Calculated properties

Within r2SCAN+rVV10//rev-vdW-DF2, the reaction CHCCHCHCHC* → CHCCH* + CHCHC* on N/Ti-terminated TiN(100) (remark: not checked against measurements) is found to have a reaction energy (each species adsorbed separately) of 0.95 eV.